First-principles data

Q: What does HISS+SOC give for the (11-20) facet of GaCs3F6 (R-3) (13.4 Å film)?
A: The ionization potential is 9.07 eV.

Q: What does PBEsol give for the (10-10) facet of AuPdPt2Mg4 (R-3m) (5.2 Å film)?
A: The DOS within ~0.2 eV of EF is 0.340 states/eV per atom.

Task: estimate the LDA result for the Re_{Te} defect (site 1 of 3) in monoclinic diarsenic tritelluride (1 in 18) (remark: doubtful: it includes the strain energy of another functional's geometry).
Answer: substitution energy 2.25 eV

Task: estimate the PBEsol result for β1-potassium hexafluorouranate(IV).
Answer: largest single-site spin moment (m_max) 1.671 Bohr magnetons

Task: estimate the HSE06 result for the Ge_{Cd}^0 defect in CdNa2GeO4 (I-4) (40-atom cell, from the pure elements) (remark: doubtful: it includes the strain energy of another functional's geometry).
Answer: ΔEf 0.99 eV

Task: estimate the r²SCAN result for H substituting for O (site 1 of 3) in GeGa2O4 (Ama2) (1 in 24).
Answer: total magnetization of the cell 1 Bohr magnetons and largest single-site spin moment (m_max) 0.076 Bohr magnetons

Q: What does PBEsol give for the (001) facet of Ag3Au2 (Immm) (21.5 Å film)?
A: The DOS within ~0.2 eV of EF is 0.261 states/eV per atom.

Task: estimate the GW (G0W0 from r²SCAN) result for HgRbF2Br (P21/m).
Answer: computed direct band gap 5.155 eV

Task: estimate the HSEsol result for SnNiCuAg (Ama2).
Answer: computed band-gap energy 0.00 eV

Task: estimate the HSE06 result for Ir2TaTi (P4/mmm).
Answer: DOS within ~0.4 eV of EF 0.317 states/eV per atom

Q: What does r²SCAN-L give for the Pd_{Mg}^0 defect in Pd2ZrMg (P4/mmm) (32-atom cell, from the pure elements) (remark: doubtful: it includes the strain energy of another functional's geometry)?
A: The ΔEf is 0.22 eV.

Q: What does LDA give for Lu substituting for Cr in Cr (Im-3m) (1 in 32)?
A: The DOS within ~0.4 eV of EF is 0.728 states/eV per atom.

Q: What does HSE06 give for the (100) facet of PdRh2La2 (P4/mbm) (7.4 Å film)?
A: The vacuum work function is 2.61 eV.

Q: What does r²SCAN give for a neutral He interstitial in Ca2SbAt (R-3m) (28-atom cell)?
A: The maximum change in position of a host atom is 0.266 angstrom.

Q: What does MACE-MPA-0 (machine-learned potential) give for the Zn_{Al} defect in Al2Ru3Mo (P4/mmm) (1 in 8)?
A: The substitution energy is 1.56 eV.

Q: What does LDA give for the Sn_{As} defect (site 1 of 2) in Al3As2Sb (P63mc) (1 in 16) (remark: doubtful: the k-mesh, or the interpolation on it, may be too coarse)?
A: The total magnetization of the cell is 0.000 Bohr magnetons and the largest single-site spin moment (m_max) is 0.000 Bohr magnetons.

Q: What does r²SCAN give for KAgF2 (Pmma)?
A: The atomic volume is 16.3 Å³/atom.

Task: estimate the r²SCAN+D3(BJ)-ATM result for Cd2Zn2S3Se (Fmm2).
Answer: computed widest DOS gap near the Fermi level EF 1.712 eV and computed E_LUMO − E_HOMO 1.712 eV

Task: estimate the r²SCAN+rVV10 result for the F_{i}^0 defect in WZn2MnO6 (R3) (40-atom cell, from the pure elements) (remark: not the ground state; doubtful: it includes the strain energy of another functional's geometry).
Answer: ΔEf -1.49 eV

Q: What does r²SCAN give for AlGaIn3AsSb4 (Pm)?
A: The formation energy per atom is -0.25 eV per atom.

Task: estimate the EAM (force field) result for Cu4Au3AgPt6 (P1).
Answer: S-wave velocity of the polycrystalline material 1.744 km/s and elastic-constant Debye temperature TD 241.7 K

Q: What does PBEsol give for the (110) facet of Al2IrV (Fm-3m) (8.5 Å film)?
A: The vacuum work function is 4.64 eV.

Q: What does MS-B86bl give for the S_{Sb} defect in Al3GaN2Sb2 (Cmm2) (1 in 8) (remark: doubtful: it includes the strain energy of another functional's geometry)?
A: The substitution energy is -0.92 eV.

Task: estimate the r²SCAN result for the (100) facet of Ga2ZnPt2 (P4/mbm) (6.9 Å film).
Answer: vacuum work function 4.74 eV

Q: What does HSE06 give for WK2O3S (P-1)?
A: The cell length a is 13.04 angstrom, the b lattice parameter is 6.240 angstrom and the unit cell dimension c is 7.803 angstrom.

Q: What does HSE12 give for the (001) facet of Ga2PtZr (Pnma) (19.7 Å film)?
A: The DOS within ~0.2 eV of EF is 0.279 states/eV per atom.

Task: estimate the LDA result for the Ti_{In} defect in Bi2Te3-type indium sesquitelluride (1 in 14) (remark: doubtful: it includes the strain energy of another functional's geometry).
Answer: substitution energy -0.81 eV

Q: What does r²SCAN give for Au3Ag7In2 (P3m1)?
A: The cell length a is 3.002 angstrom and the unit cell dimension c is 28.22 angstrom.

Task: estimate the PBEsol result for the (010) facet of Bi2Se2Te (Immm) (8.7 Å film).
Answer: ionization potential 5.23 eV

Q: What does HSE03+SOC give for the (11-20) facet of ZnCd2S2Te (P3m1) (6.2 Å film)?
A: The computed band-gap energy is 2.14 eV.

Q: What does HSEsol give for the Vac_{O}^0 defect (site 1 of 2) in VNb2O6 (P42/mnm) (36-atom cell) (remark: not the ground state)?
A: The total magnetization of the cell is 12 Bohr magnetons and the largest single-site spin moment (m_max) is 2.139 Bohr magnetons.

Q: What does r²SCAN+SOC give for the (11-20) facet of InTi4C2P (P-6m2) (6.2 Å film) (remark: doubtful: it includes the strain energy of another functional's geometry)?
A: The surface energy per unit area is 2.27 J/m2.